[r²SCAN+U] TaMoO5 in #15: heat of formation = -2.53 eV/atom
[r2SCAN] V3W5Cu2 in #166: heat of formation = 0.15 eV/atom
[r²SCAN+U] Sr3Cr2O7 in #139: heat of formation = -2.74 eV/atom
[r²SCAN+rVV10] NbCuSiSb in #59: heat of formation = -0.35 eV/atom
[r2SCAN] chondrodite (Mg5Si2O8F2): heat of formation = -3.22 eV/atom
[r2SCAN] Zr2GeO6 in P-1: heat of formation = -3.09 eV/atom
[r2SCAN] CrNi2Ir in #74: heat of formation = -0.07 eV/atom
[r²SCAN+U] NiMn4O8 in C2/m: heat of formation = -1.78 eV/atom
[r2SCAN] Hf3PtC2 in #194: heat of formation = -1.02 eV/atom
[r²SCAN+U] HfV4O6 in #62: heat of formation = -2.57 eV/atom
[r2SCAN] GaSi3 in #51: heat of formation = 0.11 eV/atom
[r²SCAN+rVV10] Bi2NbO5 in #14: heat of formation = -2.01 eV/atom